First-principles data

Crystal	System	Theory	Remark	Result
MgO:Be (rock salt, 2 Be_Mg in 16 f.u.)	one quasi-random arrangement, film strained +2% biaxially in the (111) plane, P1 structure	r²SCAN+rVV10	not checked against measurements	deformation energy vs. the unstressed lattice 15.8 meV per formula unit; average in-plane stress (tensile positive) 6.7 GPa
gas-phase reaction Al(CH3CH(CH2)CH3)2(N(CH3)2) → Al(CH3CH(CH2)CH3)(N(CH3)2)(CH3) + CH3CHCH2	-	transition-state theory on ωB97M-V//PBE0-D3(BJ) with Lindemann falloff	this method missed its lab check on main-group rates	log10(k_uni/s⁻¹) at 300 °C, 100 Pa N₂ buffer gas -3.3